1. reaction Rh(cod)(Cp)* → Rh(cod)* + (Cp)* on Rh(111) precovered with 5.1 H per nm², 1.57 nm² cell, cod: 1,5-cyclooctadiene: harmonic transition-state theory on rev-vdW-DF2 (remark: this method missed its lab check on clean surfaces' barriers; the path may rise further; any barrier to entering the layer is left out; only an estimate, as no saddle converged; may be too fast, as any rise to the separated fragments isn't counted) log10 γ (reaction probability per gas-phase collision with the surface, no blocking by the layer, 300 °C) 0.0
2. amorphous mixed oxide of indium, gallium and zinc in the atomic proportions 1:2:1, O atom (neighbours Zn at 1.97 Å (which has 4 O), In at 2.15 Å (4 O), In at 2.23 Å (6 O), Ga at 2.28 Å (5 O); 2.28 Å from the defect) at an O vacancy (charge +1; the missing O was bonded to 1 In and 2 Zn; nearest metals Zn at 1.8 Å, In at 1.8 Å, Zn at 1.9 Å, Ga at 3.5 Å and Ga at 3.7 Å): LAK on r²SCAN geometries (remark: a learned potential made the glass; this form is never the stable one in HSE06) spin-up minus spin-down s-electron count in the atomic PAW sphere 0.010 electrons, p component of the local spin magnetization in the PAW sphere 0.086 electrons
3. gas-phase dissociative ionization e⁻ + ZnMe(nPr) → ZnMe + nPr⁺ (rearranged) + 2 e⁻: PBE0-D3(BJ)//ωB97X-D3(BJ) (remark: not checked against measurements) thermodynamic threshold (T = 0 K) 9.98 eV
4. isolated system of one neutral carbon atom and one neutral zirconium atom, lowest of the calculated electronic states: scalar-relativistic r²SCAN highest occupied orbital eigenvalue εH at 1.5 Å -3.72 eV